DFT results

Compound  Space group  Case  Functional  Computed bandgap energy [eV]  observed
stannic oxide (SnO2)  P63/mmc, hexagonal  -  HSE12s  4.04  SnO2 (P42/mnm): band gap 3.5 eV (n-type electrode)
(10-10) Rh2NiZn3 surface  P-3m1, trigonal  7.2 Å film  HSE12s  0.00  -
(11-20) NbTi2SiC4 surface  P3m1, trigonal  6.5 Å film  HSE06 hybrid DFT  0.00  -
Sc2Sb  -  (101) film, about 7 Å thick, with Y for the outermost Sc  HSE06 hybrid DFT  0.00  -
Na2AgBi3ZrS8  C2/m, monoclinic  -  B1WC  1.82  -
TaSn3S2Se6  P2/m  -  HSE06+D3(BJ)  0.00  -
(010) Ca3Zn2Si4 surface  C2/m, monoclinic  4.1 Å film  HSE12s  0.00  -
uranyl difluoride (UO2F2)  R-3m, rhombohedral  freestanding sheet, 1 layer  HSE06+D3(BJ)  5.10  -
La6C2N  C2/m  (010) surface, 5.5 Å film  r2SCAN meta-GGA  0.00  -
Co2PdSi2  P4/mbm, tetragonal  -  r²SCAN-L  0.00  -
B1 lutetium monosulfide  -  -  HSE06 hybrid DFT  0.00  -
(10-10) Sc6ZnBi2 surface  P-62m, hexagonal  13.5 Å film  HSE06 hybrid DFT  0.00  -
(010) Ag2InSe2S surface  Cc, monoclinic  12.5 Å film  HSE06 hybrid DFT  0.00  -
CaTi2Ir3  P4/mmm  (101) surface, 8.7 Å film  mBEEF  0.00  -
Ta2W  I4/mmm  (001) surface, 9.8 Å film  HSE06 hybrid DFT  0.00  -
AgCuIn2Te3S  Cm, monoclinic  -  r²SCANh  0.65  -